DFT results

The Si<sub>Al</sub>-V<sub>Al</sub> associate in aluminum nitride (AlN) (charge 0, spin 1, about C1 symmetry, nucleus: Al with 4 N at 1.87 to 1.89 Å, 3.79 Å from the atom with the most spin, mean of 2 alike) was studied in r2SCAN on HSE06 geometries, where its ²⁷Al nuclear quadrupole coupling constant (NQCC) equals 2.92 MHz and its local spin population from Voronoi analysis equals -0.002 electrons.

The N<sub>O</sub>-Zr<sub>Al</sub> associate in alpha-Al<sub>2</sub>O<sub>3</sub> [R-3c] (charge +1, spin 1/2, about C1 symmetry, nucleus: Al with 5 O at 1.81 to 2.03 Å and 1 N at 1.93 Å, 1.93 Å from the atom with the most spin) was studied in r2SCAN on HSE06 geometries (remark: the sign means little, as η is near 1), where its ²⁷Al nuclear quadrupole coupling constant (NQCC) equals 4.18 MHz.